First-principles data

[RPBE//r2SCAN+rVV10] YF3(010), reaction Y(acac)2* + F* + Hacac(g) → Y(acac)3* + HF(g) at a top Y atom (originally bonded to 8 F), simulation cell with a 1.66 nm² cross-section parallel to the surface (remark: not checked against measurements; a state may be metastable): ligand uptake energy (negative = exothermic) = 2.00 eV
[HISS] β-Si3N4 (P63/m), Zr on Si's site, net spin 1 μB at charge -1 and 0 μB at charge -2 (remark: such values missed their lab check): vertical electron photoionization energy of the defect in charge state -2 = 2.48 eV, classical (Franck-Condon) emission energy for radiative hole capture at charge -2 = 4.15 eV
[DFT (r2SCAN)] amorphous oxide with a metal composition of In:Ga:Zn = 2:2:1, In atom (bonded to 5 O at 2.05 to 2.37 Å), defect-free, melt-quenched sample 2 (remark: such values missed their lab check, which had only other elements; a learned potential made the glass): nuclear quadrupole interaction constant C_Q(¹¹⁵In) = 281 MHz, EFG tensor asymmetry = 0.82
[r2SCAN ΔSCF] amorphous oxide with a metal composition of In:Ga:Zn = 3:1:1, O atom (neighbours Ga at 1.85 Å (which has 4 O), In at 2.15 Å (6 O), In at 2.18 Å (6 O); 3.21 Å from the defect) at an O vacancy (charge 0; the missing O was bonded to 2 In and 1 Ga; nearest metals Ga at 1.6 Å, In at 1.9 Å, In at 2.6 Å, In at 3.5 Å and In at 3.7 Å) (remark: not checked against measurements; a learned potential made the glass; it may ionize in a larger cell): O 1s core-level shift (CLS) from the mean O binding energy in the pristine film = 0.50 eV